Formula	Space group	System	Theory	Result	experiment
AgSb₃S₆	C2/m	-	HISS	calculated minimum direct band gap 1.080 eV; harmonic mean of the directional hole effective masses 0.633 m0	-
Ca2SSe	P4/mmm	-0.75% biaxial strain in the (001) plane	PBEsol	calculated minimum direct band gap 1.960 eV	-
HfCu₂	P6/mmm	+0.75% biaxial strain in the (0001) plane	r2SCAN	εzz (z normal to the (0001) plane) -0.745 %	-
MnGa₄	Im3̄m	+1% biaxial strain in the (001) plane	PBEsol	net spin moment 0.00 μB/atom	-
NaBeP	P-6m2	-	HLE17	calculated band gap 1.46 eV	-
selenious anhydride	P2₁2₁2₁	-	AM05	direction-averaged optical dielectric constant 3.980; directionally averaged long-wavelength refractive index 1.995	SeO2 (P42/mbc): refractive index = 1.76 (at 589 nm)
InAl3N4	P3m1	at 4 GPa	HSE03	calculated band gap 2.40 eV	-
LaFeRhSi₂	F222	-	GAM	mean atomic volume 16.1 Å^3/atom	-